DFT results

Within MACE-MPA-0 (machine-learned potential), MgHg2ZnTe4 (space group R3m) is found to have an elastic constant C44 of 12.27 GPa, a Poisson's ratio (Hill average) of 0.320, a longitudinal speed of sound in a polycrystal of 3.029 km/s, a transverse speed of sound in a polycrystal of 1.559 km/s and an elastic Debye temperature of 159.4 K.